DFT results

At the rVV10 level, carbon disulfide in Pbcn, No. 60 shows an orientationally averaged effective hole mass (harmonic average) of 1.011 m₀.
At the HSE06 level, PbZn3SSe3 in Pmm2 (+1% uniaxial strain along [010]) (remark: doubtful) shows an orientationally averaged effective hole mass (harmonic average) of 0.670 m₀.
According to r2SCAN, Ag₂Zn₂AlGaSe₆ in P1, No. 1 (uniaxially strained by -3% along [010]) has an orientationally averaged effective hole mass (harmonic average) of 0.855 m₀, a strain energy Es of 4.204 meV/atom and a uniaxial stress (+ tensile, − compressive) of -1.806 GPa.
At the rev-vdW-DF2 level, antimony trioxide in P2₁/m, No. 11 (at 4 gigapascals) (remark: doubtful) shows an orientationally averaged effective hole mass (harmonic average) of 1.130 m₀.
At the LDA level, Sc₄S₂TeSeCl₄ in Cm, No. 8 shows an orientationally averaged effective hole mass (harmonic average) of 0.623 m₀.
According to r2SCAN+D4+SOC, C₁₀H₁₀O₄Te₂ in P-1, No. 2 (at 1.5 gigapascals) has an orientationally averaged effective hole mass (harmonic average) of 1.027 m₀.
According to r2SCAN, Ga₃Al₅P₇As in R3m, No. 160 (+1.5% equibiaxial strain in (0001), other strain components zero) has an orientationally averaged effective hole mass (harmonic average) of 0.334 m₀, a strain energy Es of 6.028 meV/atom and a direction-averaged in-plane stress σip (positive for tension) of 3.093 GPa.
According to PBEsol, HgMg₄S₅ in I-4, No. 82 (uniaxially strained by +1.5% along [110]) has an orientationally averaged effective hole mass (harmonic average) of 0.660 m₀, a strain energy Es of 0.614 meV/atom and a uniaxial stress (+ tensile, − compressive) of 0.594 GPa.
At the r2SCAN+D3(BJ) level, C₁₀H₆O₆ in C2/c, No. 15 (at 6 gigapascals) (remark: doubtful) shows an orientationally averaged effective hole mass (harmonic average) of 1.433 m₀.
According to PBEsol, BaIn₂O₄ in P2₁/m, No. 11 (-0.8% (100) biaxial strain) has an orientationally averaged effective hole mass (harmonic average) of 1.329 m₀, a strain energy Es of 1.475 meV/atom and a direction-averaged in-plane stress σip (positive for tension) of -1.662 GPa.
At the vdW-DF level, KYHfTiO6 in F-43m (at 2 GPa) shows an orientationally averaged effective hole mass (harmonic average) of 1.242 m₀.
According to r2SCAN+D3(BJ), BaAs₂Cl₈ in C2/m, No. 12 (remark: doubtful) has an orientationally averaged effective hole mass (harmonic average) of 2.207 m₀.
According to LMBJ, GaAlTe2 in I4/mcm has an orientationally averaged effective hole mass (harmonic average) of 0.414 m₀.
According to PBEsol, Mg₂Zn₃O₅ in Imm2, No. 44 (-1.5% (001) biaxial strain) (remark: doubtful) has an orientationally averaged effective hole mass (harmonic average) of 0.775 m₀.
According to r2SCAN, K4LiCuAsBi in Cm (remark: doubtful) has an orientationally averaged effective hole mass (harmonic average) of 1.688 m₀.
According to r2SCAN+D3(BJ), PbZn₂O₃ in Immm, No. 71 has an orientationally averaged effective hole mass (harmonic average) of 0.878 m₀.
According to r2SCAN, SrCaFeN2 in C2/m (-0.75% uniaxial strain along [100]) has an orientationally averaged effective hole mass (harmonic average) of 2.071 m₀, a maximum spin magnetic moment on a single atom of 2.819 Bohr magnetons, a strain energy Es of 0.167 meV/atom and a uniaxial stress (+ tensile, − compressive) of -0.232 GPa.
At the r2SCAN level, MgAu₂SiTe₄ in I-42m, No. 121 (remark: doubtful: the gap is so narrow that the bands may be inverted) shows an orientationally averaged effective hole mass (harmonic average) of 0.089 m₀.
At the r2SCAN level, sphalerite-type cadmium selenide (uniaxial strain ∥ [111]: +2.25%, transverse dimensions constant) shows an orientationally averaged effective hole mass (harmonic average) of 0.231 m₀, a strain energy Es of 3.167 meV/atom and a uniaxial stress (+ tensile, − compressive) of 1.809 GPa. In the lab, unstrained CdSe (P63mc) shows a hole mass of 0.6 m_e (density-of-states).
According to TM, AuAs₃O₆ in P2/m, No. 10 (remark: doubtful) has an orientationally averaged effective hole mass (harmonic average) of 1.870 m₀.
According to SCAN, BaSrZr2O6 in Amm2 (remark: doubtful) has an orientationally averaged effective hole mass (harmonic average) of 1.289 m₀.
At the rVV10 level, RhSi₄O₁₀ in P4/ncc, No. 130 shows an orientationally averaged effective hole mass (harmonic average) of 3.012 m₀ and a maximum spin magnetic moment on a single atom of 1.481 Bohr magnetons.
At the mBJ level, double perovskite MgLa₂GeO₆ (remark: doubtful) shows an orientationally averaged effective hole mass (harmonic average) of 1.838 m₀.
According to mBJ, Rb₂PdH₆ in Fm-3m, No. 225 (-1% (001) biaxial strain) (remark: doubtful) has an orientationally averaged effective hole mass (harmonic average) of 4.227 m₀.